Computed values

hybrid DFT (HSE06) gives ordered Ga0.5Al0.5N [R3m] (remark: without LO-TO splitting) a highest-frequency Γ mode without LO–TO splitting of 809 1/cm.

DFT (r2SCAN) predicts that LaRh2B2P [I4/mmm] has a volume of 15.1 Å^3/atom.

hybrid DFT (HSE06) predicts that WRh2Al [P4/mmm] has a volume of 13.7 Å^3/atom.

hybrid DFT (HSE06) predicts that Ir2CuZn [P4mm] (+1.5% [100] uniaxial strain, lateral dimensions fixed) has a minimum optical phonon frequency ω_min at the Γ point (imaginary modes negative) of 107.7 1/cm.

hybrid DFT (HSE06) predicts that Ag2Cu3Al2 [C2/m] has a computed bandgap energy of 0.00 eV.

DFT (r2SCAN) predicts that SrCaNi2Zn [Imm2] (lattice parameters set to SrCaPd2Zn values) has a minimum optical phonon frequency ω_min at the Γ point (imaginary modes negative) of 86.67 1/cm.

DFT (r2SCAN) gives InVO4 [I41/amd] an average electronic part of the relative permittivity of 4.445, an orientationally averaged refractive index in the long-wavelength limit of 2.108 and a ne − no of 0.137.

DFT-PBEsol predicts that Ru2Al3 [I4/mmm] (-1.5% biaxial strain in the (110) plane) has a mean density of states in a window of roughly ±0.2 eV centred on EF of 0.265 states/eV per atom, an energy relative to the unstrained structure of 7.669 meV per atom and a mean in-plane normal stress in the tension-positive convention of -6.355 GPa.